Computed values

rutile (titanium dioxide), substitutional Pd on the Ti site, M_tot = 0 μ_B at q = 0, M_tot = 1 μ_B at q = -1 by r2SCAN + one-dimensional multiphonon theory with HSE06 coupling (remark: depends on the cell's size; the host also self-traps holes; other routes probably dominate; such values missed their lab check badly, and real capture can be far faster) → direct multiphonon capture cross-section at 300 K (hole capture at charge -1) 1.2e-19 cm²
diamond cubic silicon (space group Fd3̄m), pair made of a substitutional Pt impurity and a native Si interstitial, M_tot = 1 μ_B at q = +1, M_tot = 0 μ_B at q = 0 by r2SCAN + one-dimensional multiphonon theory with HSE06 coupling (remark: it has rearranged away from the named sites; one charge would lose its carrier to a band; depends on the cell's size; from an extrapolated curve; such values missed their lab check badly, and real capture can be far faster) → direct multiphonon capture cross-section at 300 K (hole capture at charge 0) 4.9e-16 cm²